Computed values

[HSE06 hybrid DFT] GeS2 [Cc] (remark: relaxed again to an a axis 22% longer than its try's): scattering efficiency of the strongest Raman line above 50 cm⁻¹ in HSE06 = 1044.9 10⁻⁹ per cm and steradian, scattering efficiency of all the Raman lines above 50 cm⁻¹, longitudinal ones aside, in HSE06 = 5406.0 10⁻⁹ per cm and steradian, share of the strongest Raman line in the spectrum's area, in HSE06 = 19 %, highest vibration at Γ, without the longitudinal shift, in HSE06 = 499 cm⁻¹